Simulation summary

1. α-In2Se3/α-In2Se3 bilayer (top layer fourfold side up, bottom layer fourfold side down) undergoing interlayer translation from AbBcA BaCcB to AbBcA CbAaC, stacking order: bottom → top, anions: uppercase: rev-vdW-DF2 (remark: not checked against measurements; a layer's own planes slip at some shifts, so it may keep its form only by symmetry; sensitive to the choice of valence shells) interlayer binding energy 17.30 meV/Å², peak interlayer shear stress 360 MPa
2. a 5-layer stack of WS2 in AbA BcB CaC BcB CbC stacking, sites lettered from the bottom, anions in capitals: r²SCAN+rVV10 (remark: not checked against measurements) interlayer binding energy (per interface) 22.42 meV/Å², electrostatic potential step (vacuum above minus below) -54.0 mV, out-of-plane 2D polarization (positive upward) -0.478 pC/m
3. 5-layer stack of BN in Ab Ca Ab Ba Ac stacking, stacking order: bottom → top, anions: uppercase: DFT (LDA) (remark: not checked against measurements; the LDA lacks long-range dispersion) interlayer binding energy (per interface) 10.23 meV/Å²
4. 5-layer-thick MoS2 nanosheet stacked as AbA BcB CaC AbA BcB, stacking order: bottom → top, anions: uppercase: r²SCAN+rVV10 (remark: not checked against measurements) interlayer binding energy (per interface) 22.13 meV/Å²